Simulation summary

Sc₄La₃BiO₁₂ (P1) (-1% biaxial strain in the (001) plane) was studied in r2SCAN+D3(BJ)-ATM, where its mean electronic dielectric constant ε∞ equals 4.888 and its static refractive index n(0) averaged over directions equals 2.211.
ordered Ga₀.₇₅Al₀.₂₅N (Pm) was studied in PBEsol, where its mean electronic dielectric constant ε∞ equals 5.506 and its static refractive index n(0) averaged over directions equals 2.346.
ordered MgSi₀.₇₅Ge₀.₂₅N₂ (P1) was studied in r²SCAN, where its mean electronic dielectric constant ε∞ equals 4.207 and its static refractive index n(0) averaged over directions equals 2.051.
NaCa₂AgBr₆ (R3) was studied in PBEsol, where its mean electronic dielectric constant ε∞ equals 3.535, its static refractive index n(0) averaged over directions equals 1.880 and its optical birefringence (extraordinary minus ordinary) equals -0.001.
Within r²SCAN, Ba3P2Se8 (R-3m) (remark: doubtful) is found to have a mean electronic dielectric constant ε∞ of 6.266 and a static refractive index n(0) averaged over directions of 2.503.
TiAuIn (F4̄3m) was studied in PBEsol (remark: doubtful), where its mean electronic dielectric constant ε∞ equals 26.98, its average lattice thermal conductivity at 300 K equals 13.48 W/m·K, its κl,avg (300 K, no isotope scattering) equals 13.54 W/m·K and its static refractive index n(0) averaged over directions equals 5.195.
Within PBEsol, ordered Mg₀.₄Zn₀.₆S₀.₄Te₀.₆ (Imm2) (remark: doubtful) is found to have a mean electronic dielectric constant ε∞ of 6.906 and a static refractive index n(0) averaged over directions of 2.628.
antifluorite Mg₂C was studied in AK13, where its mean electronic dielectric constant ε∞ equals 7.918, its static refractive index n(0) averaged over directions equals 2.814 and its optical birefringence (extraordinary minus ordinary) equals 0.000.
Pb2CdS3 (Immm) was studied in SG4 (remark: doubtful), where its mean electronic dielectric constant ε∞ equals 14.41 and its static refractive index n(0) averaged over directions equals 3.796.
Ca₂SnP₂ (Cmc2₁) was studied in PBEsol (remark: doubtful), where its mean electronic dielectric constant ε∞ equals 13.73 and its static refractive index n(0) averaged over directions equals 3.706.
Within r²SCAN, CsVOBr₃Cl (P1) (remark: doubtful) is found to have a mean electronic dielectric constant ε∞ of 3.513 and a static refractive index n(0) averaged over directions of 1.874.
Within HLE16, KMgCuSe2 (P2/c) is found to have a mean electronic dielectric constant ε∞ of 3.553 and a static refractive index n(0) averaged over directions of 1.885.
Within r2SCAN+D3(BJ)-ATM, Cs₂KLa₃Te₃Se₃ (P1) is found to have a mean electronic dielectric constant ε∞ of 5.128 and a static refractive index n(0) averaged over directions of 2.264.
Within r2SCAN+D3(BJ)-ATM, CaSb2S3O (Cm) is found to have a mean electronic dielectric constant ε∞ of 6.065 and a static refractive index n(0) averaged over directions of 2.463.
Within N12, SrPdBr6 (R-3) (remark: doubtful) is found to have a mean electronic dielectric constant ε∞ of 6.606 and a static refractive index n(0) averaged over directions of 2.570.
InSiO₃ (P3̄1m) was studied in r2SCAN+D3(BJ)-ATM, where its mean electronic dielectric constant ε∞ equals 3.466, its static refractive index n(0) averaged over directions equals 1.862 and its optical birefringence (extraordinary minus ordinary) equals 0.025.